Simulation summary

InAg3O2 in Pmma / DFT-PBE / volume 20.0 Å³/atom
Zn2SSe in R3m, external pressure of 1 GPa / Stillinger-Weber (force field) / volume 21.2 Å³/atom
LuScO3 in R3c / DFT (r2SCAN) / volume 12.6 Å³/atom
SrTaNb2C6 in Cm, -3.6% biaxial strain in the (010) plane / DFT-PBE / volume 12.3 Å³/atom